Simulation summary

| crystal | symmetry | system | method | remark | EA [eV] |
|---|---|---|---|---|---|
| half-Heusler PdZrGe(110) | - | 8.6 Å slab | r2SCAN | - | 3.77 |
| Sb₂S₃ | - | V_S (q = 0) defect (site 2 of 3) in a sheet, 30-atom host supercell | PBEsol | - | 4.00 |
| Cd₄MgS₅(100) | I-4m2 | 6.2 Å slab | N12-SX | - | 3.39 |
| ZnBr₂ | - | free-standing 2D crystal | LDA | - | 3.66 |
| Pb₆S₅Te(110) | P2/m | 3.7 Å slab | HSE06 | - | 3.43 |
| AlB₅N₆(100) | C2 | 7.9 Å slab | r2SCAN | - | 4.37 |
| MgV2O2F8 | - | neutral F vacancy (site 2 of 3) in a sheet, 26-atom cell | SOGGA | - | 6.16 |
| PdF₄ | Cmce | free-standing 2D crystal, 3-layer stack | HISS | doubtful | 9.97 |
| ZnMgO₂(100) | Pmma | 6.4 Å slab | PBEsol | - | 2.96 |
| SrCF(010) | C2/m | 6.1 Å slab | vdW-DF3-opt1 | - | 1.38 |
| HgGa4P4Se | R3m | (11-20) surface, 5.8 Å film | PBEsol | - | 4.91 |
| ScGeTaO₆(100) | P4₂nm | 4.6 Å slab | HSE06 | - | 3.60 |
| V₂BiYO₈(100) | I-4m2 | 7.2 Å slab | HSE06 | - | 3.51 |
| W2Mo3S9Se | - | neutral Se-on-S antisite (site 1 of 9) in a sheet, 30-atom cell | optPBE-vdW | doubtful | 4.06 |
| WLa₂N₄(001) | Fddd | 9.8 Å slab | r2SCAN | - | 3.44 |
| BeZnSe2 | Pmn21 | (110) surface, 10.2 Å film | HSEsol | - | 3.50 |